| crystal | system | functional | remark | result |
|---|---|---|---|---|
| Zn at the coherent Σ3 (112)[1-10] twin STGB of W (bcc) | substituting for W, 2.71 solute atoms per nm² | PBEsol + Landauer transport | the same calculation in r2SCAN missed its lab check on pure metals' clean boundaries; the functionals differ widely on the added resistance; may not be converged | solute-induced increase in specific grain boundary resistance 0.325 fΩ m²; ASR (area-specific resistance) 1.29 fΩ m²; average electron reflection coefficient 54.3 %; specific Landauer conductance (per unit area) 0.4213 ×10¹⁵ S/m² |
| P-doped Σ11(113)[1-10] symmetric tilt grain boundary in bcc Mo | substituting for Mo, 3.04 solute atoms per nm² | r2SCAN + Landauer transport | this method missed its lab check on pure metals' clean boundaries; may not be converged | solute-induced increase in specific grain boundary resistance 0.259 fΩ m²; ASR (area-specific resistance) 1.12 fΩ m²; average electron reflection coefficient 57.7 %; specific Landauer conductance (per unit area) 0.5165 ×10¹⁵ S/m² |
| Ti at the (114)[1-10] Σ9 STGB of fcc Rh | substituting for Rh, 3.26 solute atoms per nm² | PBEsol + Landauer transport | the same calculation in r2SCAN missed its lab check on pure metals' clean boundaries; may not be converged | solute-induced increase in specific grain boundary resistance 0.143 fΩ m²; ASR (area-specific resistance) 0.562 fΩ m²; average electron reflection coefficient 57.0 %; specific Landauer conductance (per unit area) 1.014 ×10¹⁵ S/m² |
| Cu substituting for Si at the (111) twin boundary in MnP-type NiSi | 2.63 solute atoms per nm² | r2SCAN + Landauer transport | this method missed its lab check on pure metals' clean boundaries; the solute hardly binds there; the solute's site lies off the boundary plane; may not be converged | solute-induced increase in specific grain boundary resistance 0.1 fΩ m²; ASR (area-specific resistance) 1.65 fΩ m²; average electron reflection coefficient 50.3 %; specific Landauer conductance (per unit area) 0.3042 ×10¹⁵ S/m² |
| Ru at the Σ13 (510)[001] symmetric tilt grain boundary in fcc Cu | substituting for Cu, 3.07 solute atoms per nm² | r2SCAN + Landauer transport | this method missed its lab check on pure metals' clean boundaries; what a magnetic solute adds depends strongly on the functional; the functionals differ on the solute's moment; may not be converged | solute-induced increase in specific grain boundary resistance 0.227 fΩ m²; ASR (area-specific resistance) 0.339 fΩ m²; average electron reflection coefficient 27.7 %; specific Landauer conductance (per unit area) 0.8162 ×10¹⁵ S/m² |
| interstitial C at the asymmetric 35.4° grain boundary (1 -4 1)/(-11 -4 5) (Σ27) in fcc Ir | site ranked 18 of 148 from the most stable by a learned potential, 1.06 solute atoms per nm² | r2SCAN + Landauer transport | this method missed its lab check on pure metals' clean boundaries | solute-induced increase in specific grain boundary resistance 0.011 fΩ m²; ASR (area-specific resistance) 0.633 fΩ m²; mean probability of electron backscattering into the (1 -4 1) grain for incidence from that grain 56.7 %; mean probability of electron backscattering into the (-11 -4 5) grain for incidence from that grain 55.9 %; specific Landauer conductance (per unit area) 0.8893 ×10¹⁵ S/m² |
| Mo substituting for Al at the Σ3 (111)[1-10] symmetric tilt grain boundary in CsCl-type NiAl | 3.52 solute atoms per nm² | r2SCAN + Landauer transport | this method missed its lab check on pure metals' clean boundaries; may not be converged | solute-induced increase in specific grain boundary resistance 0.402 fΩ m²; ASR (area-specific resistance) 1.10 fΩ m²; average electron reflection coefficient 54.3 %; specific Landauer conductance (per unit area) 0.4934 ×10¹⁵ S/m² |
| Al-site Cu in the Σ5 (210)/[001] symmetric tilt GB of RuAl with the CsCl structure | 0.84 solute atoms per nm² | PBEsol + Landauer transport | the same calculation in r2SCAN missed its lab check on pure metals' clean boundaries; may not be converged | solute-induced increase in specific grain boundary resistance -0.060 fΩ m²; ASR (area-specific resistance) 1.64 fΩ m²; average electron reflection coefficient 68.7 %; specific Landauer conductance (per unit area) 0.4185 ×10¹⁵ S/m² |